Computed values

- Ta2C (space group P-3m1), Fe migration by the interstitial mechanism: PBEsol on r2SCAN geometries (remark: not checked against measurements) in-plane migration barrier, (001) plane 2.61 eV, upper bound on the migration barrier for three-dimensional diffusion 3.67 eV, dissolution energy of Fe at the rate-limiting saddle point (reference: bulk iron) 6.65 eV
- the reaction CH3OH* → CH2OH* + H* on Mo(110) precovered with 3.6 PF3 per nm², 1.12 nm² cell: RPBE//rev-vdW-DF2 ETS − EIS, with the adsorbed reactant as initial state 0.87 eV, reverse activation energy relative to the separately adsorbed products 1.16 eV, transition-state destabilisation relative to the clean surface, both energies referenced to the gas (positive = less stable) -0.20 eV
- H-free amorphous silicon oxycarbide with 9 at.% C (Si42C10O64 model), reaction Si-C + HCl → Si-Cl + H-C of one molecule with one Si-C bond, for a representative 1.89 Å bond between the Si under attack (bound to 2 O, 2 C) and the leaving-group C (bound to 4 Si, at 82°, 112° and 120° to the bond): r2SCAN on r2SCAN+rVV10 geometries (remark: barely checked against measurements; the glass is a bond-switching model; probably about 0.2 eV too low, to judge by coupled cluster on molecules) ETS (vs. free gas + empty glass) 3.07 eV, activation energy relative to the molecule's lowest-energy state next to the bond 3.26 eV
- Mn cluster with 6 atoms on a free-standing MoS2 single layer containing V_S at one in 16 top S sites, most stable configuration found, no reaction with the surface: HSE06+D3(BJ)//r2SCAN+rVV10 (remark: the same calculation in r2SCAN+rVV10 missed its lab check; each separated part has a vacancy of its own) average adatom–adatom binding energy per atom of the cluster, isolated-adatom reference (positive = attractive) -1.44 eV, dissociation energy into adsorbed 4-atom and 2-atom clusters -1.08 eV
- Hf(MeCp)2(CH3) adsorbed on Hf/N-terminated HfN(100): rev-vdW-DF2 shortest Hf–N bond length between adsorbate and surface 2.36 Å, shortest Hf-Hf bond length at the adsorbate/surface interface 3.37 Å, shortest C–Hf bond length between adsorbate and surface 2.44 Å, shortest H–Hf bond length between adsorbate and surface 2.23 Å, d_max(Hf-C) within the adsorbate 2.65 Å, max. C-C bond length (adsorbate) 1.49 Å
- reaction Ti(CH3)2Cp2* → Ti(CH3)2(Cp)* + (Cp)* on Si-terminated C54-TiSi2(111) precovered with 8.8 Cl per nm², A = 1.82 nm²: rev-vdW-DF2 (remark: this method missed its lab check on clean surfaces' barriers; the surface itself rearranges; the layer rearranges into a lower form than its reference; the barrier may be far too high, as the path may not begin at the reactant's lowest pose; counts from the reactant's rearranged layer; the top may be too high, as its layer is in a higher form than the reactant's; may include a further rebuilding of the surface; a lower path may have been missed; only an estimate, as no saddle converged) ETS − EIS, with the adsorbed reactant as initial state 1.97 eV
- Si–N bond cleavage by aqueous OH⁻ in the silicon nitride cluster model SiF3-NHSiH3, 4 additional explicit H₂O, etchant at 1 mol L⁻¹, associative reaction path: DLPNO-CCSD(T)/CBS//B3LYP-D4 plus ωB97M-V/SMD solvation (remark: this method missed its lab check; in ωB97M-V/SMD it lies below a neighboring minimum, so is no barrier from that side) Gibbs energy ΔG of transition state 3 (hydrogen transfer step) with respect to infinitely separated reactants at 25 °C -15.9 kJ/mol, G_rel of the 4th TS (Si–N bond-breaking step, 25 °C, separated reactants as reference) -36.7 kJ/mol
- gaseous NbCl4(NHtBu), name: (tert-butylamido)tetrachloroniobium: binary-encounter-Bethe (BEB) theory on G0W0 levels//ωB97X-D3(BJ) (remark: not checked against measurements) electron-impact ionisation rate coefficient for Maxwellian electrons at kT = 2 eV 6.3e-16 m³/s, electron-impact ionisation rate coefficient for Maxwellian electrons at kT = 3 eV 5.9e-15 m³/s, electron-impact ionisation rate coefficient for Maxwellian electrons at kT = 5 eV 4.2e-14 m³/s, electron-impact ionisation rate coefficient for Maxwellian electrons at kT = 10 eV 2.2e-13 m³/s
- beta-Ga2O3 (space group C2/m), Be on Ga's site next to Li on Ga's site, charge 0, spin 1/2, on the Ga site with 4 O at a mean 1.84 Å and the Ga site with 4 O at a mean 1.84 Å, about C1 symmetry, nucleus: Ga with 4 O at 1.82 to 1.87 Å, 1.87 Å from the atom with the most spin: HSE (remark: the isotropic part lacks core polarization) principal value of A(⁶⁹Ga) closest to zero -71.7 MHz, ⁶⁹Ga A-tensor eigenvalue of intermediate magnitude -74.5 MHz, ⁶⁹Ga principal hyperfine coupling constant (largest in magnitude) -75.9 MHz
- Al(C2H5)3 adsorbed on Al/Rh-terminated RhAl(110) precovered with 5.9 Cl per nm², 1.01 nm² cell: optB88-vdW//rev-vdW-DF2 (remark: the same calculation in rev-vdW-DF2 missed its lab check on clean surfaces; the layer rearranges into a higher form than its reference, and a lower one may exist; it may split as it lands; it binds differently on the clean surface) adsorption energy relative to that on the clean surface (positive = destabilized) 0.52 eV
- protonolysis reaction WH2(O)Cl2(g) + H2(g) → WH3(O)Cl(g) + HCl(g): ωB97X-D3(BJ) internuclear separation of the reacting W–Cl bond in the first reactant 2.27 Å, Mayer bond order of the reacting W-Cl bond in the first reactant 1.09, Hirshfeld atomic charge on tungsten in reactant 1 0.60 e, length of the reacting H–H bond in the second reactant 0.76 Å, MBO of the reacting H–H bond in reactant 2 1.00
- amorphous In-Ga-Zn oxide (In:Ga:Zn = 1:1:4), Zn atom (bonded to 4 O; 3.22 Å from the defect) at an O vacancy holding one H (charge -1; as H on metal; the missing O was bonded to 1 Ga and 2 Zn; nearest metals Ga at 1.6 Å, Zn at 1.7 Å, Zn at 2.3 Å, Zn at 3.1 Å and Zn at 3.2 Å): r²SCAN (remark: not checked against measurements; a learned potential made the glass; metals trap two of the electrons, and in HSE06 such forms are almost never as stable as charge +1; without the cell's charged background, about 0.2 eV higher per unit of positive charge; with the core hole its sign may differ) Zn 1s XPS binding energy shift (initial-state approximation) referenced to the mean of all Zn sites in the defect-free film 0.24 eV, initial-state Zn 1s core-level binding energy shift relative to the same atom in the defect-free structure 0.03 eV
- amorphous Ga-Zn oxide (Ga:Zn = 2:1), Ga atom (neighbours O at 1.88, 1.90, 1.97 and 2.01 Å; H at 1.65 Å; nearest metal Ga at 2.94 Å; 1.65 Å from the defect) at an O vacancy holding one H (charge +1; as H on metal; the missing O was bonded to 2 Ga and 1 Zn; nearest metals Zn at 1.7 Å, Ga at 1.8 Å, Ga at 3.1 Å, Ga at 3.3 Å and Ga at 3.3 Å): LAK on r2SCAN geometries (remark: such values missed their lab check; a learned potential made the glass) ⁷¹Ga NMR quadrupolar coupling parameter C_Q -10.3 MHz, ηQ 0.54
- non-crystalline In2O3, In atom (bonded to 5 O; to 6 O without the defect; 2.36 Å from the defect) at an O vacancy holding one H (charge +1; as H on metal; the missing O was bonded to 4 In; nearest metals In at 2.1 Å, In at 2.1 Å, In at 2.4 Å, In at 2.5 Å and In at 3.5 Å): r²SCAN (remark: not checked against measurements; a learned potential made the glass; without the cell's charged background, about 0.2 eV higher per unit of positive charge; with the core hole its sign may differ) In 1s XPS binding energy shift (initial-state approximation) referenced to the mean of all In sites in the defect-free film -0.30 eV, initial-state In 1s core-level binding energy shift relative to the same atom in the defect-free structure 0.41 eV
- HfO2 (space group Pca21), Mg on Hf's site next to Si on Hf's site, charge -3, C1 symmetry, local vibrational mode: the 2nd highest of 2, mainly a stretch of O-Si: HSE06 at r2SCAN's lattice (remark: its lab check passed, but had no case like this; may lie within the host's longitudinal optical band) harmonic frequency ω 831 cm-1
- the aqueous cleavage of the Ge-O bond of GeH(SiH3)2-OH (a cluster model of SiGe) by HF, 3 further explicit waters, etchant at 1 mol/L, associative path: LC-ωPBE-D3(BJ)/SMD//B3LYP-D4 (remark: this method missed its lab check) largest free energy barrier at 25 °C measured from the reactants or any preceding minimum 60.7 kJ/mol, log10 of the Eyring rate constant per bond (s⁻¹) at 25 °C and 1 M etchant 2.2
- gas-phase ligand substitution of RhH(CO)4 with SiH3N(CH3)2, giving Rh(N(CH3)2)(CO)4 and releasing SiH4: ωB97X-D3(BJ) length of the newly formed Rh–N bond in the first product 2.07 Å, first-product Mayer bond order for the newly created Rh–N bond 0.83, Hirshfeld charge of Rh in the first product 0.25 e, Si-H bond length in the second product (bond formed by the reaction) 1.48 Å, Mayer bond order of the new Si-H bond in the second product 0.96, q(Si) (Hirshfeld, second product) 0.29 e
- interstitial Mg in amorphous Ta3N5, q = +2, EF = Eg/2 above the VBM, average of the lowest-energy sites of all cells: DD-PBE0 on r2SCAN geometries (remark: not checked against measurements; a learned potential made the glass; the glass settled further in some cells) solution energy relative to a free magnesium atom -4.87 eV
- C on Si's site with added H near the interface of nitrided SiO2 on the polar faces of 4H-SiC, d = 3.2 Å into 4H-SiC, interface 1, 4H-SiC (0001) (Si face)/nitrided SiO2: HSE (remark: one site in one model; the passivant doesn't stay bonded at the defect; not checked against measurements) energy released on binding a free H atom, with the defect in charge state +1 both before and after 3.83 eV, energy released on binding a free H atom, with the defect in charge state 0 both before and after 2.74 eV, energy released on capture of an isolated hydrogen atom from vacuum (EF − EV = 0 in 4H-SiC) 3.83 eV, H binding energy Eb (free-atom reference, positive if bound, EF at 4H-SiC midgap) 2.77 eV
- O3 on fluorinated MgO(111) exposing 13.1 bridging F per 100 Å², not dissociated, surface concentration 1.09E14 cm-2: ωB97M-V//r2SCAN+rVV10 (remark: not checked against measurements) E_slab+ads − E_slab − E_ads,free -0.15 eV
- NiSi2 (space group Fm-3m, #225), point defect Fe_{Ni}, chemical potentials bounded by the elemental phases or spontaneous vacancy formation, competing compounds not considered: RPBE on r2SCAN geometries (remark: not checked against measurements) solution energy of Fe under Ni-rich conditions, relative to bulk Fe -0.53 eV, solution energy of Fe under Si-rich conditions, relative to bulk Fe -1.47 eV
- GaF3(01-12) at its fivefold site, ligand transfer F* + BCl3 → Cl* + BFCl2, which hands Cl to a top Ga atom (originally bonded to 5 F; already with 2 Cl in place of as many F), cell area 2.01 nm²: HSE06-D3(BJ)//r2SCAN+rVV10 (remark: r2SCAN+rVV10 missed its lab check on barriers; a higher saddle may lie on the way; other bonds change too; the saddle covers only a later part of the step) transition-state energy relative to the separated reactants 0.74 eV
- SiH2Cl2* → SiHCl2* + H* on Si-precovered Co/Si-terminated CoSi(100) (13.7 Si/nm²), A = 1.17 nm²: harmonic transition-state theory on RPBE//rev-vdW-DF2 common logarithm of the rate constant of the back reaction in s⁻¹ per site, at 300 °C and unit coverages -2.4, log10 of the reaction probability per gas-surface collision at 300 °C -10.5
- Pt(111) surface, no adsorbates or surface termination groups, reaction F* + SiF3* → SiF4 (ligand's removal by a reducing agent's fragment; following SiF4 → SiF3* + F*; the grafted Si is bonded to one Pt of the surface), surface supercell of 1.07 nm²: r2SCAN+rVV10 (remark: its electronic state is in doubt) d(Si–F) at the TS (bond formed) 2.17 Å, d(Si–Pt) at the TS (bond cleaved) 2.32 Å, d(F–Pt) at the TS (bond cleaved) 2.03 Å, lower limit of the transition-state imaginary frequency 153 cm-1